First-principles data

Crystal, Theory, Remark, "ΔE_seg (reference: most stable solute site in bulk Rh, negative = segregation favored) [eV]"
Ta grain-boundary diffusion in the Σ = 11 (113)[11̄0] symmetric tilt GB of FCC Rh, r2SCAN, this method missed its lab check, -0.02